{"formula": "ZnPt(NH3)4(C2O4)2·4H2O", "sg": "Immm", "xc": "r2SCAN+rVV10", "nearest-neighbour bond length d(H–O) [Å]": 0.98, "nearest-neighbour bond length d(N–H) [Å]": 1.02, "nearest-neighbour bond length d(C–O) [Å]": 1.24, "nearest-neighbour bond length d(Zn–O) [Å]": 2.02, "nearest-neighbour bond length d(N–Pt) [Å]": 2.05}
{"formula": "FeRu2(CO)6Cl6·3H2O", "sg": "P-1", "xc": "r2SCAN+U+rVV10", "nearest-neighbour bond length d(H–O) [Å]": 0.97, "nearest-neighbour bond length d(C–O) [Å]": 1.13, "nearest-neighbour bond length d(Ru–C) [Å]": 1.87, "nearest-neighbour bond length d(Fe–O) [Å]": 2.06, "nearest-neighbour bond length d(H–Cl) [Å]": 2.15, "nearest-neighbour bond length d(Ru–Cl) [Å]": 2.42}
{"formula": "Ra2CdMoO6", "sg": "Fm-3m", "xc": "r2SCAN", "nearest-neighbour bond length d(Mo–O) [Å]": 1.93, "nearest-neighbour bond length d(Cd–O) [Å]": 2.30, "nearest-neighbour bond length d(Ra–O) [Å]": 2.99}
{"formula": "KNaBi2Cl8", "sg": "P2/m", "xc": "r2SCAN+rVV10", "nearest-neighbour bond length d(Bi–Cl) [Å]": 2.66, "nearest-neighbour bond length d(Na–Cl) [Å]": 2.73, "nearest-neighbour bond length d(K–Cl) [Å]": 2.99}